Relaxed structures from a DFT study of the reaction O-H* + GaMe3 → O-GaMe2* + CH4 (first ligand exchange) on hydroxylated bixbyite In2O3(111), with 3.4 bridging OH per nm²

They can include metastable forms and reference structures, such as a clean host or a free molecule. Learned potentials proposed many of the starting structures, and made any amorphous part.

A slab (C3GaH21In48O78), relaxed in r2SCAN+rVV10 with the first 49 atoms held:
151
Lattice="14.3236 0 0 -7.1618 12.4046 0 0 0 27.5" pbc="T T F"
H 4.276 0.312 6.001
H 11.913 3.546 6
H 5.291 8.563 6
H 0.086 6.326 6.257
H -1.729 9.163 6.256
H 1.632 9.319 6.257
O 4.125 0.157 6.938
O 12.12 3.493 6.937
O 5.232 8.755 6.94
O -0.043 6.332 7.211
O 1.694 9.202 7.21
O -1.659 9.272 7.21
O 3.449 5.996 7.621
O -3.697 6.417 7.621
O 0.241 12.394 7.621
O 8.838 3.029 7.812
O 5.363 3.233 7.812
O 7.277 6.14 7.812
O 10.528 0.131 7.859
O 2.008 3.218 7.858
O 8.942 9.053 7.859
In -1.904 5.331 8.169
In 3.492 8.091 8.17
In -1.595 11.385 8.169
In 3.666 1.933 8.328
In 7.031 1.986 8.265
In 10.812 2.209 8.328
In 9.084 5.096 8.264
In 5.364 5.319 8.264
In 7 8.26 8.328
In -0.003 8.269 8.389
In 1.7 5.216 8.525
In -3.497 8.32 8.525
In 1.79 11.269 8.525
In 0.347 2.245 8.673
In -5.394 10.978 8.673
In 5.04 11.583 8.672
O 1.87 0.644 8.817
O 12.826 1.298 8.816
O 6.782 10.46 8.818
O -0.257 4.351 9.133
O 3.517 10.007 9.134
O -3.268 10.448 9.133
O 5.279 0.783 9.196
O 11.002 4.181 9.196
O 5.197 7.437 9.195
O -1.653 7.294 9.305
O 1.667 7.327 9.305
O -0.021 10.185 9.306
O 7.319 2.24 10.332
O 5.447 4.943 10.326
O 8.716 5.204 10.328
O 10.547 1.845 10.527
O 3.477 2.34 10.524
O 7.448 8.215 10.521
O 1.942 4.879 10.687
O -3.908 8.282 10.688
O 1.961 11.647 10.696
O 0.286 2.017 10.849
O -5.56 11.14 10.846
O 5.261 11.647 10.851
In 2.056 0.871 11.17
In 5.419 1.28 11.208
In 12.529 1.343 11.166
In 10.499 4.05 11.206
In 5.56 7.066 11.205
In 6.887 10.181 11.166
In 0.001 4.136 11.307
In -3.583 10.333 11.313
In 3.572 10.327 11.309
In 7.159 4.13 11.367
In 8.765 1.2 11.48
In 3.817 4.213 11.463
In 1.786 6.922 11.453
In 8.901 6.986 11.456
In -2.058 7.395 11.452
In 0.268 10.487 11.457
O -0.295 6.247 11.767
O 1.886 9.02 11.769
O -1.605 9.534 11.774
O -1.935 3.38 11.946
O 5.191 9.033 11.944
O -3.262 12.384 11.951
O 6.895 0.055 12.144
O 10.838 5.935 12.117
O 3.762 6.418 12.132
O 5.592 3.042 12.37
O 8.889 3.331 12.39
O 6.994 6.03 12.371
O 1.635 0.971 13.311
O 12.608 0.951 13.329
O 7.179 10.479 13.302
O 9.166 0.891 13.499
O 0.278 3.943 13.48
O 3.32 4.064 13.465
O 9.019 7.486 13.457
O -3.886 10.196 13.488
O 3.59 10.647 13.478
O 1.486 6.975 13.8
O -1.861 7.62 13.801
O 0.368 10.205 13.801
In -0.349 6.029 13.944
In 2.102 9.077 13.952
In -1.771 9.684 13.956
In -1.657 3.046 14.096
In 5.358 9.399 14.111
In -3.682 12.333 14.114
In 7.146 12.394 14.207
In 3.496 6.045 14.33
In 10.647 6.348 14.31
In 0.166 12.401 14.331
In 5.215 3.16 14.445
In 7.278 6.282 14.445
In 10.835 0.127 14.484
In 1.889 2.923 14.472
In 8.921 2.955 14.471
In 8.746 9.293 14.465
O -2.023 5.038 14.707
O 3.779 8.131 14.771
O -1.788 11.606 14.772
O 7.022 2.101 14.863
O 8.959 5.044 14.88
O 5.468 5.227 14.884
O 3.665 1.826 15.038
O 6.91 8.29 15.033
O 10.912 2.274 15.148
O 0.005 1.933 15.391
O -5.511 11.4 15.4
O 5.459 11.415 15.359
O 2.168 4.776 15.688
O -4.111 8.117 15.686
O 1.921 11.881 15.694
H -0.184 1.961 16.337
H 5.482 11.382 16.324
H -5.45 11.513 16.355
H 2.278 4.776 16.643
H -4.203 7.987 16.634
H 1.879 12.12 16.626
H 8.33 2.082 17.164
Ga 10.964 2.452 17.174
H -1.106 3.836 17.151
H 8.736 3.803 17.235
H -2.486 4.882 17.398
H 3.958 12.187 17.499
C 9.046 2.807 17.567
C -2.084 3.898 17.642
H 12.721 0.546 17.651
C 11.648 0.679 17.84
H 8.92 2.789 18.654
H -1.905 3.86 18.722
H 11.537 0.698 18.929

A slab (C3GaH21In48O78), relaxed in r2SCAN+rVV10 with the first 49 atoms held:
151
Lattice="14.3236 0 0 -7.1618 12.4046 0 0 0 27.5" pbc="T T F"
H 4.276 0.312 6.001
H 11.913 3.546 6
H 5.291 8.563 6
H 0.086 6.326 6.257
H -1.729 9.163 6.256
H 1.632 9.319 6.257
O 4.125 0.157 6.938
O 12.12 3.493 6.937
O 5.232 8.755 6.94
O -0.043 6.332 7.211
O 1.694 9.202 7.21
O -1.659 9.272 7.21
O 3.449 5.996 7.621
O -3.697 6.417 7.621
O 0.241 12.394 7.621
O 8.838 3.029 7.812
O 5.363 3.233 7.812
O 7.277 6.14 7.812
O 10.528 0.131 7.859
O 2.008 3.218 7.858
O 8.942 9.053 7.859
In -1.904 5.331 8.169
In 3.492 8.091 8.17
In -1.595 11.385 8.169
In 3.666 1.933 8.328
In 7.031 1.986 8.265
In 10.812 2.209 8.328
In 9.084 5.096 8.264
In 5.364 5.319 8.264
In 7 8.26 8.328
In -0.003 8.269 8.389
In 1.7 5.216 8.525
In -3.497 8.32 8.525
In 1.79 11.269 8.525
In 0.347 2.245 8.673
In -5.394 10.978 8.673
In 5.04 11.583 8.672
O 1.87 0.644 8.817
O 12.826 1.298 8.816
O 6.782 10.46 8.818
O -0.257 4.351 9.133
O 3.517 10.007 9.134
O -3.268 10.448 9.133
O 5.279 0.783 9.196
O 11.002 4.181 9.196
O 5.197 7.437 9.195
O -1.653 7.294 9.305
O 1.667 7.327 9.305
O -0.021 10.185 9.306
O 7.319 2.24 10.332
O 5.447 4.943 10.326
O 8.716 5.204 10.327
O 10.547 1.845 10.527
O 3.477 2.34 10.524
O 7.447 8.214 10.521
O 1.942 4.879 10.686
O -3.908 8.282 10.688
O 1.961 11.647 10.696
O 0.286 2.016 10.849
O -5.56 11.14 10.846
O 5.261 11.646 10.851
In 2.056 0.871 11.17
In 5.419 1.279 11.208
In 12.529 1.342 11.166
In 10.5 4.05 11.206
In 5.56 7.066 11.205
In 6.886 10.181 11.166
In 0.002 4.136 11.307
In -3.583 10.333 11.314
In 3.571 10.328 11.309
In 7.159 4.13 11.367
In 8.766 1.2 11.48
In 3.817 4.213 11.462
In 1.786 6.922 11.453
In 8.901 6.986 11.455
In -2.057 7.395 11.452
In 0.268 10.487 11.457
O -0.294 6.248 11.767
O 1.886 9.02 11.769
O -1.606 9.534 11.774
O -1.935 3.38 11.947
O 5.191 9.033 11.944
O -3.262 12.384 11.951
O 6.896 0.056 12.144
O 10.838 5.936 12.116
O 3.762 6.418 12.131
O 5.593 3.041 12.37
O 8.89 3.332 12.39
O 6.994 6.03 12.372
O 1.635 0.972 13.311
O 12.608 0.95 13.329
O 7.178 10.479 13.303
O 9.168 0.892 13.498
O 0.279 3.943 13.479
O 3.321 4.064 13.464
O 9.019 7.485 13.456
O -3.887 10.196 13.489
O 3.589 10.647 13.478
O 1.487 6.975 13.8
O -1.862 7.621 13.801
O 0.369 10.205 13.801
In -0.348 6.029 13.945
In 2.102 9.077 13.952
In -1.772 9.685 13.956
In -1.655 3.046 14.097
In 5.358 9.398 14.111
In -3.682 12.334 14.114
In 7.146 12.394 14.208
In 3.496 6.045 14.33
In 10.647 6.349 14.31
In 0.168 12.4 14.331
In 5.216 3.159 14.445
In 7.278 6.281 14.446
In 10.835 0.127 14.485
In 1.89 2.923 14.471
In 8.922 2.955 14.47
In 8.746 9.292 14.464
O -2.023 5.039 14.704
O 3.779 8.131 14.77
O -1.788 11.607 14.771
O 7.023 2.101 14.862
O 8.96 5.044 14.88
O 5.468 5.226 14.883
O 3.665 1.827 15.038
O 6.911 8.289 15.033
O 10.913 2.275 15.15
O 0.004 1.934 15.39
O -5.512 11.402 15.4
O 5.457 11.414 15.36
O 2.167 4.776 15.686
O -4.111 8.115 15.687
O 1.92 11.882 15.695
H -0.188 1.962 16.336
H 5.477 11.383 16.324
H -5.453 11.517 16.354
H 2.276 4.775 16.642
H -4.215 7.975 16.632
H 1.874 12.134 16.623
H 8.338 2.109 17.118
H -1.098 3.841 17.144
Ga 10.974 2.452 17.174
H 8.758 3.813 17.323
H -2.48 4.885 17.386
H 3.964 12.19 17.522
H 12.735 0.542 17.623
C 9.058 2.793 17.582
C -2.076 3.903 17.634
C 11.669 0.683 17.837
H 8.919 2.687 18.663
H -1.896 3.87 18.714
H 11.586 0.717 18.929

A slab (C3GaH21In48O78), relaxed in r2SCAN+rVV10 with the first 49 atoms held:
151
Lattice="14.3236 0 0 -7.1618 12.4046 0 0 0 27.5" pbc="T T F"
H 4.276 0.312 6.001
H 11.913 3.546 6
H 5.291 8.563 6
H 0.086 6.326 6.257
H -1.729 9.163 6.256
H 1.632 9.319 6.257
O 4.125 0.157 6.938
O 12.12 3.493 6.937
O 5.232 8.755 6.94
O -0.043 6.332 7.211
O 1.694 9.202 7.21
O -1.659 9.272 7.21
O 3.449 5.996 7.621
O -3.697 6.417 7.621
O 0.241 12.394 7.621
O 8.838 3.029 7.812
O 5.363 3.233 7.812
O 7.277 6.14 7.812
O 10.528 0.131 7.859
O 2.008 3.218 7.858
O 8.942 9.053 7.859
In -1.904 5.331 8.169
In 3.492 8.091 8.17
In -1.595 11.385 8.169
In 3.666 1.933 8.328
In 7.031 1.986 8.265
In 10.812 2.209 8.328
In 9.084 5.096 8.264
In 5.364 5.319 8.264
In 7 8.26 8.328
In -0.003 8.269 8.389
In 1.7 5.216 8.525
In -3.497 8.32 8.525
In 1.79 11.269 8.525
In 0.347 2.245 8.673
In -5.394 10.978 8.673
In 5.04 11.583 8.672
O 1.87 0.644 8.817
O 12.826 1.298 8.816
O 6.782 10.46 8.818
O -0.257 4.351 9.133
O 3.517 10.007 9.134
O -3.268 10.448 9.133
O 5.279 0.783 9.196
O 11.002 4.181 9.196
O 5.197 7.437 9.195
O -1.653 7.294 9.305
O 1.667 7.327 9.305
O -0.021 10.185 9.306
O 7.303 2.251 10.329
O 5.448 4.947 10.334
O 8.71 5.213 10.332
O 10.552 1.841 10.52
O 3.484 2.348 10.535
O 7.445 8.206 10.528
O 1.946 4.882 10.694
O -3.907 8.279 10.687
O 1.957 11.647 10.686
O 0.292 2.022 10.843
O -5.558 11.135 10.844
O 5.263 11.648 10.844
In 2.056 0.871 11.164
In 5.413 1.288 11.209
In 12.536 1.345 11.166
In 10.504 4.048 11.206
In 5.559 7.068 11.211
In 6.887 10.183 11.162
In 0 4.139 11.309
In -3.579 10.33 11.31
In 3.572 10.34 11.307
In 7.158 4.134 11.379
In 8.757 1.2 11.456
In 3.822 4.221 11.48
In 1.784 6.93 11.452
In 8.904 6.985 11.459
In -2.055 7.393 11.453
In 0.264 10.491 11.452
O -0.29 6.253 11.775
O 1.89 9.029 11.769
O -1.605 9.527 11.773
O -1.932 3.385 11.946
O 5.191 9.039 11.933
O -3.266 12.379 11.94
O 6.874 0.051 12.127
O 10.847 5.932 12.124
O 3.757 6.421 12.145
O 5.602 3.043 12.402
O 8.89 3.316 12.362
O 6.965 6.019 12.415
O 12.648 0.938 13.306
O 1.643 0.978 13.3
O 7.187 10.488 13.3
O 9.135 0.84 13.458
O 0.28 3.946 13.474
O 3.373 4.086 13.503
O 9.027 7.492 13.452
O -3.878 10.191 13.489
O 3.611 10.671 13.478
O 1.475 6.996 13.81
O -1.863 7.622 13.81
O 0.366 10.209 13.794
In 2.108 9.108 13.949
In -0.345 6.026 13.958
In -1.764 9.687 13.954
In -1.686 3.047 14.108
In 5.364 9.422 14.09
In -3.68 12.328 14.1
In 14.321 -0.001 14.206
In 7.331 0.002 14.323
In 3.439 6.07 14.343
In -3.656 6.349 14.32
In 8.976 2.938 14.434
In 10.839 0.173 14.462
In 1.894 2.928 14.453
In 5.232 3.132 14.484
In 7.338 6.311 14.469
In 8.753 9.301 14.462
O 3.785 8.146 14.731
O -1.997 5.047 14.767
O 8.991 5.033 14.828
O -1.783 11.612 14.765
O 7.063 2.117 14.881
O 3.66 1.815 15.016
O 10.899 2.26 15.037
O 5.475 5.251 15.017
O 6.907 8.312 15.019
O 0.023 1.942 15.392
O -5.5 11.406 15.395
O 5.465 11.452 15.395
O 2.118 4.774 15.681
O -4.142 8.099 15.707
O 1.93 11.885 15.683
H -0.114 1.96 16.345
H 5.528 11.318 16.346
H -5.416 11.521 16.348
H 2.384 4.73 16.605
H -4.355 7.892 16.622
H 1.867 12.017 16.633
Ga 5.519 5.333 17.078
H 8.185 5.41 17.108
H 4.334 7.628 17.111
H 5.98 2.747 17.245
H 4.232 3.006 17.204
H 7.492 7.053 17.205
C 7.355 6.005 17.494
H 3.103 6.435 17.508
C 5.18 3.428 17.554
C 4.162 6.682 17.627
H 5.147 3.388 18.649
H 7.424 5.979 18.588
H 4.32 6.854 18.698

A slab (C3GaH21In48O78), relaxed in r2SCAN+rVV10 with the first 49 atoms held:
151
Lattice="14.3236 0 0 -7.1618 12.4046 0 0 0 27.5" pbc="T T F"
H 4.276 0.312 6.001
H 11.913 3.546 6
H 5.291 8.563 6
H 0.086 6.326 6.257
H -1.729 9.163 6.256
H 1.632 9.319 6.257
O 4.125 0.157 6.938
O 12.12 3.493 6.937
O 5.232 8.755 6.94
O -0.043 6.332 7.211
O 1.694 9.202 7.21
O -1.659 9.272 7.21
O 3.449 5.996 7.622
O -3.696 6.416 7.621
O 0.241 12.394 7.621
O 8.838 3.029 7.812
O 5.363 3.233 7.812
O 7.277 6.14 7.812
O 10.528 0.13 7.859
O 2.008 3.218 7.858
O 8.942 9.052 7.859
In -1.904 5.331 8.169
In 3.492 8.091 8.17
In -1.595 11.385 8.169
In 3.666 1.933 8.328
In 7.031 1.986 8.265
In 10.812 2.209 8.328
In 9.084 5.096 8.264
In 5.364 5.319 8.264
In 7 8.26 8.328
In -0.003 8.269 8.389
In 1.7 5.216 8.525
In -3.497 8.32 8.525
In 1.79 11.269 8.525
In 0.347 2.245 8.673
In -5.394 10.978 8.673
In 5.04 11.583 8.672
O 1.87 0.644 8.817
O 12.826 1.298 8.816
O 6.782 10.46 8.818
O -0.257 4.351 9.133
O 3.517 10.007 9.134
O -3.268 10.448 9.133
O 5.279 0.783 9.196
O 11.002 4.181 9.196
O 5.198 7.437 9.195
O -1.653 7.294 9.305
O 1.667 7.327 9.305
O -0.021 10.185 9.306
O 7.315 2.25 10.324
O 5.448 4.951 10.328
O 8.719 5.214 10.327
O 10.549 1.842 10.52
O 3.478 2.341 10.518
O 7.444 8.218 10.528
O 1.948 4.89 10.689
O -3.909 8.278 10.688
O 1.959 11.64 10.693
O 0.291 2.022 10.845
O -5.56 11.139 10.845
O 5.254 11.639 10.851
In 2.056 0.871 11.164
In 5.413 1.283 11.203
In 12.533 1.346 11.163
In 10.5 4.051 11.205
In 5.567 7.071 11.207
In 6.885 10.185 11.165
In 0.001 4.142 11.31
In -3.581 10.332 11.313
In 3.566 10.328 11.32
In 7.163 4.134 11.365
In 8.759 1.198 11.459
In 3.821 4.212 11.452
In 1.79 6.931 11.454
In 8.904 6.989 11.466
In -2.056 7.393 11.458
In 0.261 10.491 11.459
O -0.288 6.254 11.777
O 1.892 9.024 11.789
O -1.611 9.529 11.772
O -1.935 3.39 11.938
O -3.267 12.384 11.946
O 5.188 9.033 11.968
O 6.874 0.059 12.125
O 10.84 5.934 12.135
O 3.772 6.432 12.154
O 5.599 3.043 12.367
O 8.888 3.326 12.374
O 6.999 6.033 12.372
O 12.644 0.941 13.296
O 1.651 0.978 13.306
O 7.193 10.487 13.302
O 3.319 4.041 13.444
O 9.138 0.835 13.455
O 0.265 3.947 13.477
O 9.019 7.487 13.47
O -3.882 10.197 13.487
O 3.589 10.621 13.522
O 1.516 6.986 13.783
O -1.852 7.621 13.807
O 0.35 10.226 13.771
In -0.332 6.032 13.961
In 2.066 9.09 13.986
In -1.773 9.686 13.96
In -1.696 3.057 14.1
In 5.376 9.448 14.11
In -3.674 12.339 14.11
In 0 0.008 14.2
In 7.322 0.012 14.322
In 3.479 6.005 14.312
In 10.656 6.347 14.331
In 8.966 2.95 14.449
In 5.232 3.15 14.44
In 7.282 6.286 14.445
In 10.836 0.175 14.466
In 1.883 2.918 14.458
In 8.751 9.299 14.467
O -1.999 5.058 14.771
O -1.788 11.613 14.775
O 7.052 2.123 14.875
O 8.956 5.049 14.885
O 5.458 5.229 14.862
O 3.785 8.135 14.893
O 3.673 1.833 15.039
O 10.893 2.27 15.029
O 6.892 8.303 15.032
O 0.022 1.944 15.392
O -5.5 11.405 15.398
O 5.48 11.488 15.356
O 2.114 4.786 15.646
O -4.113 8.129 15.691
O 1.916 11.938 15.682
H 0.963 9.469 16.242
H -0.116 1.948 16.345
H 5.486 11.307 16.306
H 0.789 7.694 16.36
H -5.434 11.52 16.352
H 2.324 4.804 16.585
H -4.182 8.017 16.643
H 1.862 11.931 16.641
C 1.332 8.564 16.744
Ga 3.321 8.251 16.872
H 4.387 5.843 17.031
H 3.951 10.757 17.344
H 5.403 9.688 17.411
C 4.336 9.779 17.645
C 3.849 6.523 17.697
H 1.014 8.693 17.786
H 2.988 5.998 18.125
H 4.53 6.739 18.525
H 4.251 9.721 18.734

A slab (C2GaH17In48O78), relaxed in r2SCAN+rVV10 with the first 49 atoms held:
146
Lattice="14.3236 0 0 -7.1618 12.4046 0 0 0 27.5" pbc="T T F"
H 4.276 0.312 6.001
H 11.913 3.546 6
H 5.291 8.563 6
H 0.086 6.326 6.257
H -1.729 9.163 6.256
H 1.632 9.319 6.257
O 4.125 0.157 6.938
O 12.12 3.493 6.937
O 5.232 8.755 6.94
O -0.043 6.332 7.211
O 1.694 9.202 7.21
O -1.659 9.272 7.21
O 3.449 5.996 7.621
O -3.697 6.417 7.621
O 0.241 12.394 7.621
O 8.838 3.029 7.812
O 5.363 3.233 7.812
O 7.277 6.14 7.812
O 10.528 0.131 7.859
O 2.008 3.218 7.858
O 8.942 9.053 7.859
In -1.904 5.331 8.169
In 3.492 8.091 8.17
In -1.595 11.385 8.169
In 3.666 1.933 8.328
In 7.031 1.986 8.265
In 10.812 2.209 8.328
In 9.084 5.096 8.264
In 5.364 5.319 8.264
In 7 8.26 8.328
In -0.003 8.269 8.389
In 1.7 5.216 8.525
In -3.497 8.32 8.525
In 1.79 11.269 8.525
In 0.347 2.245 8.673
In -5.394 10.978 8.673
In 5.04 11.583 8.672
O 1.87 0.644 8.817
O 12.826 1.298 8.816
O 6.782 10.46 8.818
O -0.257 4.351 9.133
O 3.517 10.007 9.134
O -3.268 10.448 9.133
O 5.279 0.783 9.196
O 11.002 4.181 9.196
O 5.197 7.437 9.195
O -1.653 7.294 9.305
O 1.667 7.327 9.305
O -0.021 10.185 9.306
O 7.324 2.227 10.339
O 5.449 4.941 10.328
O 8.723 5.186 10.339
O 10.542 1.832 10.549
O 3.473 2.351 10.524
O 7.451 8.206 10.522
O 1.941 4.888 10.684
O -3.901 8.276 10.693
O 1.956 11.652 10.708
O 0.3 2.031 10.837
O -5.551 11.139 10.834
O 5.262 11.647 10.843
In 12.55 1.353 11.146
In 2.048 0.869 11.171
In 5.387 1.31 11.187
In 10.497 4.034 11.21
In 5.566 7.08 11.214
In 6.894 10.179 11.173
In 0.002 4.148 11.304
In -3.579 10.335 11.313
In 3.58 10.33 11.316
In 7.158 4.118 11.367
In 0.267 10.481 11.438
In 8.768 1.182 11.532
In 3.812 4.23 11.463
In 1.781 6.931 11.453
In 8.904 6.978 11.463
In -2.061 7.389 11.459
O -0.291 6.26 11.77
O 1.861 9.034 11.776
O -1.591 9.539 11.787
O -1.926 3.401 11.924
O 5.197 9.046 11.967
O -3.266 12.391 11.953
O 6.853 0.053 12.085
O 10.838 5.917 12.131
O 3.758 6.432 12.123
O 5.595 3.039 12.387
O 8.884 3.257 12.393
O 6.996 6.017 12.372
O 1.624 0.973 13.308
O 12.682 0.973 13.267
O 7.252 10.462 13.275
O 0.274 3.966 13.473
O 3.31 4.086 13.462
O 9.031 7.468 13.464
O -3.876 10.183 13.473
O 3.558 10.675 13.468
O 9.055 0.739 13.645
O 1.485 7.001 13.799
O -1.861 7.621 13.791
In 2.103 9.1 13.945
O 0.364 10.264 13.904
In -0.34 6.041 13.956
In -1.785 9.678 13.967
In -1.67 3.077 14.088
In -3.74 12.339 14.111
In 7.118 0.078 14.203
In 5.381 9.47 14.159
In 7.149 12.37 14.236
In 3.493 6.076 14.327
In 10.653 6.337 14.329
In 10.966 0.189 14.398
In 7.274 6.293 14.448
In 1.874 2.936 14.469
In 8.944 2.954 14.477
In 5.185 3.197 14.453
In 8.754 9.286 14.454
O -1.995 5.07 14.778
O 3.786 8.159 14.751
O -1.857 11.613 14.784
O 7.004 2.132 14.894
O 8.942 5.042 14.889
O 5.455 5.251 14.889
O 3.656 1.842 15.03
O 10.892 2.307 14.952
O 6.923 8.291 15.036
O 5.558 11.388 15.307
O 0.02 1.959 15.379
O -5.453 11.399 15.399
O 2.165 4.802 15.681
O -4.082 8.129 15.682
H -0.144 1.926 16.33
H -5.407 11.513 16.354
O 3.158 12.005 16.399
H 2.287 4.801 16.635
H -4.194 8.001 16.629
H 10.001 0.381 16.864
H 4.12 8.993 17.124
Ga 4.91 11.417 17.114
H 12.497 1.511 17.495
H 5.735 9.107 17.81
C 4.756 9.589 17.781
C 12.817 0.603 18.016
H 13.911 0.57 18.047
H 4.334 9.574 18.788
H 12.477 0.683 19.051

A slab (C2GaH17In48O78), relaxed in r2SCAN+rVV10 with the first 49 atoms held:
146
Lattice="14.3236 0 0 -7.1618 12.4046 0 0 0 27.5" pbc="T T F"
H 4.276 0.312 6.001
H 11.913 3.546 6
H 5.291 8.563 6
H 0.086 6.326 6.257
H -1.729 9.163 6.256
H 1.632 9.319 6.257
O 4.125 0.157 6.938
O 12.12 3.493 6.937
O 5.232 8.755 6.94
O -0.043 6.332 7.211
O 1.694 9.202 7.21
O -1.659 9.272 7.21
O 3.449 5.996 7.621
O -3.697 6.417 7.621
O 0.241 12.394 7.621
O 8.838 3.029 7.812
O 5.363 3.233 7.812
O 7.277 6.14 7.812
O 10.528 0.131 7.859
O 2.008 3.218 7.858
O 8.942 9.053 7.859
In -1.904 5.331 8.169
In 3.492 8.091 8.17
In -1.595 11.385 8.169
In 3.666 1.933 8.328
In 7.031 1.986 8.265
In 10.812 2.209 8.328
In 9.084 5.096 8.264
In 5.364 5.319 8.264
In 7 8.26 8.328
In -0.003 8.269 8.389
In 1.7 5.216 8.525
In -3.497 8.32 8.525
In 1.79 11.269 8.525
In 0.347 2.245 8.673
In -5.394 10.978 8.673
In 5.04 11.583 8.672
O 1.87 0.644 8.817
O 12.826 1.298 8.816
O 6.782 10.46 8.818
O -0.257 4.351 9.133
O 3.517 10.007 9.134
O -3.268 10.448 9.133
O 5.279 0.783 9.196
O 11.002 4.181 9.196
O 5.197 7.437 9.195
O -1.653 7.294 9.305
O 1.667 7.327 9.305
O -0.021 10.185 9.306
O 7.325 2.227 10.339
O 5.449 4.94 10.328
O 8.723 5.186 10.339
O 10.543 1.832 10.549
O 3.473 2.351 10.524
O 7.451 8.206 10.522
O 1.941 4.889 10.684
O -3.901 8.276 10.693
O 1.956 11.652 10.707
O 0.3 2.031 10.838
O -5.551 11.14 10.834
O 5.262 11.647 10.843
In 12.551 1.353 11.147
In 2.049 0.87 11.172
In 5.387 1.31 11.187
In 10.497 4.033 11.21
In 5.566 7.081 11.214
In 6.894 10.179 11.173
In 0.002 4.149 11.305
In -3.579 10.335 11.312
In 3.579 10.33 11.316
In 7.158 4.118 11.366
In 0.266 10.481 11.439
In 8.769 1.183 11.532
In 3.812 4.231 11.462
In 1.78 6.931 11.452
In 8.904 6.977 11.463
In -2.061 7.388 11.459
O -0.292 6.26 11.77
O 1.86 9.034 11.775
O -1.592 9.539 11.788
O -1.926 3.4 11.924
O 5.197 9.046 11.968
O -3.267 12.391 11.953
O 6.852 0.053 12.085
O 10.839 5.916 12.131
O 3.758 6.433 12.123
O 5.595 3.04 12.386
O 8.885 3.257 12.393
O 6.996 6.017 12.372
O 1.624 0.973 13.308
O 12.682 0.972 13.267
O 7.254 10.459 13.274
O 0.275 3.967 13.474
O 3.31 4.085 13.461
O 9.03 7.467 13.463
O -3.877 10.183 13.473
O 3.554 10.676 13.467
O 9.057 0.74 13.645
O 1.485 7.002 13.799
O -1.861 7.622 13.791
In 2.103 9.1 13.944
O 0.365 10.265 13.904
In -0.339 6.042 13.957
In -1.788 9.678 13.968
In -1.67 3.078 14.089
In -3.74 12.339 14.111
In 7.119 0.076 14.203
In 5.381 9.468 14.159
In 7.149 12.368 14.236
In 3.493 6.077 14.327
In 10.654 6.338 14.33
In 10.967 0.189 14.398
In 7.276 6.292 14.448
In 1.874 2.936 14.469
In 8.943 2.954 14.476
In 5.185 3.196 14.453
In 8.754 9.286 14.454
O 3.786 8.159 14.749
O -1.994 5.071 14.778
O -1.857 11.613 14.785
O 7.004 2.132 14.896
O 10.892 2.309 14.949
O 8.944 5.042 14.888
O 5.456 5.251 14.887
O 3.655 1.842 15.031
O 6.925 8.289 15.039
O 5.558 11.383 15.303
O 0.017 1.959 15.379
O -5.457 11.401 15.4
O 2.164 4.804 15.682
O -4.079 8.132 15.681
H -0.148 1.922 16.33
H -5.413 11.514 16.355
O 3.172 12.025 16.408
H 2.293 4.799 16.634
H -4.197 8.001 16.627
H 10.033 0.411 16.869
Ga 4.913 11.399 17.111
H 3.838 9.097 17.337
H 5.586 8.959 17.441
H 12.521 1.482 17.574
C 4.731 9.563 17.755
C 12.874 0.55 18.029
H 13.967 0.515 17.972
H 4.666 9.532 18.844
H 12.618 0.584 19.09
